DFT results

thermally activated atomic layer deposition of NbSi2 on the Si termination of NbSi2(10-12) by alternating exposure to Nb[N(CH3)2]5 and then SiH4, doses: 10 Pa for 2 s then 100 Pa for 10 s, with 5 s purges / a mean-field microkinetic model on optB88-vdW//rev-vdW-DF2 (worse than guessing on published processes) (remark: this model missed its lab check; growth from the precursor alone may be false; the model has no sink for the precursor's carbon, so any that stays limits growth; saturation is unsure, as dense layers rebuild the surface; no growth of NbSi2, with solid SiC favoured; that may be false, as this functional puts deposition too far uphill; not yet steady) / net Nb GPC at 300 °C 0.0065 atoms/nm² / net Si GPC at 300 °C 0.013 atoms/nm²